DFT results

Formula; Symmetry; Functional; Result
lanthanum manganese carbide (La2Mn2C3); C2/m; r2SCAN meta-GGA; "states at the Fermi level per eV per atom of its element (La 5d) 0.36; states at the Fermi level per eV per atom of its element (La 4f) 0.082; states at the Fermi level per eV per atom of its element (Mn 3d) 0.75; states at the Fermi level per eV per atom of its element (C 2p) 0.17"
scandium telluride (Sc3Te); P4/mmm; r2SCAN meta-GGA; "states at the Fermi level per eV per atom of its element (Sc 3d) 1.05; states at the Fermi level per eV per atom of its element (Te 5s) 0.002; states at the Fermi level per eV per atom of its element (Te 5p) 0.049"